hexagonal HfRuP by DFT-r2SCAN -> rigidity modulus 100 GPa, Young's modulus 263 GPa, Poisson's ratio σ 0.31, mass per unit volume 11.5 g/cm3, incompressibility K 235 GPa, elastic anisotropy (universal index) 0.05
AgScO2 [P63/mmc] by DFT-r2SCAN -> rigidity modulus 39.5 GPa, Young's modulus 108 GPa, Poisson's ratio σ 0.37, mass per unit volume 5.57 g/cm3, incompressibility K 133 GPa, elastic anisotropy (universal index) 7.2
HoMn₁₂ [I4̄m2, tetragonal] by DFT-r2SCAN -> rigidity modulus 61.8 GPa, Young's modulus 142 GPa, Poisson's ratio σ 0.15, mass per unit volume 6.65 g/cm3, incompressibility K 67.4 GPa, elastic anisotropy (universal index) 0.31
6H-CdI2 [P-3m1] by r²SCAN+rVV10 -> rigidity modulus 9.5 GPa, Young's modulus 24.3 GPa, Poisson's ratio σ 0.28, mass per unit volume 5.64 g/cm3, incompressibility K 17.2 GPa, elastic anisotropy (universal index) 1.2 [experiment: CdI2 (CdI2 type, P-3m1): shear modulus = 8.51 GPa (298 K, Hill average of single-crystal elastic constants, Brillouin scattering), Poisson's ratio = 0.305 (298 K, Hill average from single-crystal constants, Brillouin scattering); CdI2 (phase not stated): bulk modulus = 17.4 GPa; CdI2 (α, hexagonal): density = 5.67 g/cm³ (303 K)]
Mg₃Rh₃In [R3̄m, rhombohedral] by DFT-r2SCAN -> rigidity modulus 62.2 GPa, Young's modulus 158 GPa, Poisson's ratio σ 0.27, mass per unit volume 6.87 g/cm3, incompressibility K 113 GPa, elastic anisotropy (universal index) 0.06
Ca2TaN3 [Cmc21] by DFT-r2SCAN -> rigidity modulus 67.0 GPa, Young's modulus 170 GPa, Poisson's ratio σ 0.27, mass per unit volume 5.89 g/cm3, incompressibility K 120 GPa, elastic anisotropy (universal index) 0.75
Ti₂RhPt₉ [P4/mmm, tetragonal] by DFT-r2SCAN -> rigidity modulus 102 GPa, Young's modulus 270 GPa, Poisson's ratio σ 0.32, mass per unit volume 18 g/cm3, incompressibility K 254 GPa, elastic anisotropy (universal index) 0.33
CoIrGa2 [P4/mmm] by DFT-r2SCAN -> rigidity modulus 87.3 GPa, Young's modulus 230 GPa, Poisson's ratio σ 0.32, mass per unit volume 12.7 g/cm3, incompressibility K 211 GPa, elastic anisotropy (universal index) 0.41
2H-niobium(IV) selenide [P6₃/mmc, hexagonal] by r²SCAN+rVV10 -> rigidity modulus 24.8 GPa, Young's modulus 62.8 GPa, Poisson's ratio σ 0.27, mass per unit volume 6.14 g/cm3, incompressibility K 36.5 GPa, elastic anisotropy (universal index) 4.9 [experiment: density = 6.3 g/cm³, bulk modulus = 41 GPa]
Mg2NiIr3Sn4 [P-4m2] by DFT-r2SCAN -> rigidity modulus 17.0 GPa, Young's modulus 48.5 GPa, Poisson's ratio σ 0.43, mass per unit volume 9.67 g/cm3, incompressibility K 112 GPa, elastic anisotropy (universal index) 2.3
La₂PtN₂ [I4/mmm, tetragonal] by DFT-r2SCAN -> rigidity modulus 56.5 GPa, Young's modulus 148 GPa, Poisson's ratio σ 0.31, mass per unit volume 9.31 g/cm3, incompressibility K 126 GPa, elastic anisotropy (universal index) 0.61
AgCrZrS₄ [Cm, monoclinic] by DFT-r2SCAN -> rigidity modulus 20.8 GPa, Young's modulus 55.2 GPa, Poisson's ratio σ 0.33, mass per unit volume 4.42 g/cm3, incompressibility K 48.0 GPa, elastic anisotropy (universal index) 5.2
Cs₂Cu₃TiF₁₂ [P2₁/c, monoclinic] by DFT-r2SCAN -> rigidity modulus 19.6 GPa, Young's modulus 49.1 GPa, Poisson's ratio σ 0.25, mass per unit volume 4.29 g/cm3, incompressibility K 31.4 GPa, elastic anisotropy (universal index) 0.35
Fe7(AsO4)6 [P-1] by r²SCAN+U -> rigidity modulus 46.9 GPa, Young's modulus 122 GPa, Poisson's ratio σ 0.30, mass per unit volume 4.48 g/cm3, incompressibility K 99.3 GPa, elastic anisotropy (universal index) 0.31
CuNpSe₂ [P2₁/c, monoclinic] by DFT-r2SCAN -> rigidity modulus 35.2 GPa, Young's modulus 89.6 GPa, Poisson's ratio σ 0.27, mass per unit volume 8.55 g/cm3, incompressibility K 64.8 GPa, elastic anisotropy (universal index) 0.31
Sr₄OCl₆ (strontium oxide chloride) [P6₃mc, hexagonal] by r²SCAN+rVV10 -> rigidity modulus 16.9 GPa, Young's modulus 44.6 GPa, Poisson's ratio σ 0.32, mass per unit volume 3.48 g/cm3, incompressibility K 41.4 GPa, elastic anisotropy (universal index) 0.06 [experiment: density = 3.47 g/cm³ (hexagonal, X-ray density)]
Gd₃Y₁₃O₂₄ [P1, triclinic] by DFT-r2SCAN -> rigidity modulus 64.5 GPa, Young's modulus 169 GPa, Poisson's ratio σ 0.31, mass per unit volume 5.54 g/cm3, incompressibility K 147 GPa, elastic anisotropy (universal index) 0.11
Sc₂TaFe [Imm2, orthorhombic] by DFT-r2SCAN -> rigidity modulus 57.8 GPa, Young's modulus 143 GPa, Poisson's ratio σ 0.24, mass per unit volume 7.36 g/cm3, incompressibility K 90.8 GPa, elastic anisotropy (universal index) 0.05
Hf₃PdAu₂Al₃ [P6̄2m, hexagonal] by DFT-r2SCAN -> rigidity modulus 77.5 GPa, Young's modulus 200 GPa, Poisson's ratio σ 0.29, mass per unit volume 11.6 g/cm3, incompressibility K 156 GPa, elastic anisotropy (universal index) 0.25
SrMgZnGa2 [I-4m2] by DFT-r2SCAN -> rigidity modulus 36.3 GPa, Young's modulus 88.1 GPa, Poisson's ratio σ 0.21, mass per unit volume 4.80 g/cm3, incompressibility K 51.2 GPa, elastic anisotropy (universal index) 0.12
Ru₂HfGa [P4/mmm, tetragonal] by DFT-r2SCAN -> rigidity modulus 94.9 GPa, Young's modulus 248 GPa, Poisson's ratio σ 0.31, mass per unit volume 12.4 g/cm3, incompressibility K 216 GPa, elastic anisotropy (universal index) 0.08
MnFe₃V₂(PO₄)₆ [P1, triclinic] by r²SCAN+U -> rigidity modulus 47.6 GPa, Young's modulus 129 GPa, Poisson's ratio σ 0.36, mass per unit volume 3.48 g/cm3, incompressibility K 150 GPa, elastic anisotropy (universal index) 1.1
L12 ScPt₃ [Pm3̄m, cubic] by DFT-r2SCAN -> rigidity modulus 97.3 GPa, Young's modulus 254 GPa, Poisson's ratio σ 0.31, mass per unit volume 16.6 g/cm3, incompressibility K 219 GPa, elastic anisotropy (universal index) 0.25
Sc5PTe5 [C2/m] by r²SCAN+rVV10 -> rigidity modulus 41.2 GPa, Young's modulus 101 GPa, Poisson's ratio σ 0.23, mass per unit volume 5.26 g/cm3, incompressibility K 61.9 GPa, elastic anisotropy (universal index) 0.54